Computed values

- SnCl2 on the (101) face of low-cristobalite SiO2 bearing 4.9 single silanol groups per nm², adsorbed without dissociation, 0.61/nm²: r2SCAN+rVV10 net Bader charge on the adsorbate 0.00 e, vacuum level shift on adsorption -0.01 eV
- SiBr4/α-Al2O3(0001) (clean surface), adsorbed without dissociation, 0.73/nm²: r2SCAN+rVV10 (remark: at best metastable, as a reacted form is lower in r2SCAN+rVV10) net Bader charge on the adsorbate 0.02 e, vacuum level shift on adsorption -0.61 eV